Simulation summary

Crystal, Theory, Remark, Hole injection barrier [eV]
Sc0.6Al0.4O1.5 on 4H-SiC, r2SCAN with hybrid band edges, a learned potential made the glass, 2.117